Compound & Symmetry & System & Method & Remark & Result & experiment \\
\hline
Sn2PtS6 (tin platinum sulfide) & P-3m1, #164 & N atom occupying a S lattice site (site 1 of 3), sublattice concentration 1/24 & PBE+D3(BJ) & - & calculated widest gap near the Fermi level 0.393 eV; calculated gap between filled and empty levels 0.393 eV & - \\
HfC (hafnium carbide) & P63mc, #186 & neutral C monovacancy (site 2 of 2), 32 atoms/cell & PBE & doubtful: the moment doesn't fit the electron count, so bands are partly filled on this k-mesh & calculated widest gap near the Fermi level 0.699 eV; calculated gap between filled and empty levels 0.000 eV & - \\
AlAs (aluminum arsenide) & - & neutral Al self-interstitial, 32 atoms/cell & PBE & - & calculated widest gap near the Fermi level 0.774 eV; calculated gap between filled and empty levels 0.000 eV & undoped AlAs (F-43m): band gap 2.15 eV (300 K) \\
ScAlGa2N4 (scandium aluminum gallium nitride) & R3m, #160 & +0.8% biaxial strain in the (0001) plane & SCAN & - & calculated widest gap near the Fermi level 1.677 eV; calculated gap between filled and empty levels 1.677 eV & - \\
Ga2AlSb3 (gallium aluminum antimonide) & Cm, #8 & Te atom occupying a Sb lattice site (site 3 of 6), 8.33% Te-doped & r2SCAN & - & calculated widest gap near the Fermi level 0.533 eV; calculated gap between filled and empty levels 0.000 eV & - \\
Bi3SbTe6 & - & neutral Te monovacancy (site 5 of 6) in a sheet, 20 atoms/cell & HSE06@PBE & - & calculated widest gap near the Fermi level 0.646 eV; calculated gap between filled and empty levels 0.646 eV & - \\
InGaAlN3 (indium gallium aluminum nitride) & Cm, #8 & neutral N monovacancy (next to 1 Ga and 3 In), 36 atoms/cell & PBE & - & calculated widest gap near the Fermi level 1.388 eV; calculated gap between filled and empty levels 0.000 eV & - \\
Sc5GaN6 (scandium gallium nitride) & P4/mmm, #123 & - & LAK & - & calculated widest gap near the Fermi level 0.746 eV; calculated gap between filled and empty levels 0.746 eV & - \\
Th2N2Se & I4/mmm, #139 & - & LDA & - & calculated widest gap near the Fermi level 1.715 eV; calculated gap between filled and empty levels 1.715 eV & - \\
AlBN2 & P-4m2 & - & vdW-DF-cx & - & calculated widest gap near the Fermi level 3.031 eV; calculated gap between filled and empty levels 3.031 eV & - \\
ZnN2O6 & Pa-3 & In substituting for Zn, 1 in 4 & PBEsol & - & calculated widest gap near the Fermi level 3.200 eV; calculated gap between filled and empty levels 0.000 eV & - \\
CdZn3SSe3 & R3m, #160 & - & PBE+D4 & - & calculated widest gap near the Fermi level 1.366 eV; calculated gap between filled and empty levels 1.366 eV & - \\
4H-SiC & P63mc, #186 & N atom occupying a C lattice site (site 1 of 2), sublattice concentration 1/16 & SCAN & - & calculated widest gap near the Fermi level 2.056 eV; calculated gap between filled and empty levels 0.000 eV & undoped SiC (4H, P63mc): band gap 3.2 eV (indirect) \\
GaNbC2 & P63mc & neutral Ga vacancy, 32-atom cell & HSE03 & doubtful: the moment doesn't fit the electron count, so bands are partly filled on this k-mesh & calculated widest gap near the Fermi level 0.287 eV; calculated gap between filled and empty levels 0.000 eV; net spin moment of the cell 1.499 μB; largest spin moment on one atom 0.184 μB & - \\
In2Ga2P3As & R3m, #160 & - & r²SCAN+D4 & - & calculated widest gap near the Fermi level 0.618 eV; calculated gap between filled and empty levels 0.618 eV & - \\
ordered Hf0.5Zr0.5O2 & Pc, #7 & - & r2SCAN & - & calculated widest gap near the Fermi level 4.303 eV; calculated gap between filled and empty levels 4.303 eV & - \\